At the derived from G0W0@r2SCAN (with r2SCAN's spin-orbit coupling added) level, orthorhombic Tl2P2S6 [Immm, no. 71] shows a calculated absolute difference between the G0W0+SOC band gap and 0.95 eV of 2.06 eV.